At the HSE06 level, a neutral missing Mo atom (site 1 of 3) in Mo2N3 in Cm (supercell size: 30 atoms, chemical potential limit: N-rich) (remark: doubtful: it includes the strain energy of another functional's geometry) shows a formation energy of 6.4 eV.